Q: What does DFT (LDA) give for NbIn [R-3m]?
A: The calculated E_gap is 0.00 eV.